DFT results

With DFT (PBEsol), we obtain for trigonal C4 Ge7 Sn1 (space group P3m1) a heat of formation of 0.61 eV/atom.

Calculations on trigonal Nb1 Sb1 Sr2 Te6 (space group P$\bar{3}$m1) with PET-OMat-S (machine-learned potential) (remark: without LO-TO splitting) yield a highest phonon wavenumber at q = 0 (without LO–TO splitting) of 170 cm⁻¹.

Calculations on monoclinic C1 Ge7 Si8 (space group C2) ((001) in-plane biaxial strain of -0.75%) with r2SCAN meta-GGA yield a lattice constant a of 11.93 Å, a unit-cell parameter b of 5.348 Å, a cell parameter along the c axis of 10.81 Å, a theoretical density of 4.004 g/cc, a ⟨d$_{NN}$⟩ of 2.234 Å and a min. Si–1NN distance of 1.967 Å.

Calculations on orthorhombic Hf1 Si4 Ti1 (space group Amm2) (uniaxial strain ε = +0.75% along [100]) with revPBE yield an electronic density of states near the Fermi level (within about 0.2 eV) of 0.243 states/eV per atom, an energy relative to the unstrained structure of 0.607 meV/atom and a uniaxial tensile stress (negative in compression) of 1.708 GPa.

With PBE+D3(BJ), we obtain for trigonal Se4 Sn1 Ti1 (space group P$\bar{3}$m1) (+1.5% biaxial (0001) strain at constant perpendicular cell length) an energy relative to the unstrained structure of 3.646 meV/atom and an average in-plane stress (σ$_{xx}$ + σ$_{yy}$)/2 (tensile > 0) of 1.944 GPa.

With DFT (PBEsol), we obtain for L12 Ni$_3$Pt (space group Pm$\bar{3}$m) an average volume per atom of 11.7 Å³/atom.

Calculations on orthorhombic Ba1 O6 Pb1 Zr2 (space group Pmm2) with RPBE (remark: doubtful: it includes the strain energy of another functional's geometry) yield a heat of formation of -2.72 eV/atom.

Calculations on CsAuBr2Cl (space group Cm) (at 1 GPa) with HSE06@PBE (remark: doubtful: the step to a band edge, which was taken from another method's bands, may not hold here) yield a calculated E$_{gap}$ of 0.35 eV.